DFT results

With r2SCAN+rVV10, we obtain for Mo(C6H6)2 adsorbed on bare θ-TaN(0001), ending in Ta (coverage 1.12 per nm², intact) (remark: partly dissociated, with a bond stretched by over 18%; the surface is metastable, as it has a lower form) a length of the shortest adsorbate-to-surface Mo-Ta bond of 2.84 Å, a length of the shortest adsorbate-to-surface C-Ta bond of 2.22 Å, a length of the shortest adsorbate-to-surface H-Ta bond of 1.97 Å, a largest change in Mo–C bond distance upon adsorption of 0.639 Å, a largest change in C–H bond distance upon adsorption of 0.097 Å and a largest Δr(C–C) upon adsorption of 0.078 Å.